At the DD-PBE0 on HSE06 geometries level, substitutional Be in Si (charge -1, spin 1/2, about C3v symmetry, nucleus: Si with 4 Si at 2.36 to 2.38 Å, 5.77 Å from the atom with the most spin, mean of 3 alike) (remark: probably depends on the cell's size; the isotropic part lacks core polarization) shows a ²⁹Si Fermi contact term of -9.33 MHz and a silicon-29 dipolar hyperfine coupling constant (A∥ − A$_{iso}$)/2 of -4.46 MHz.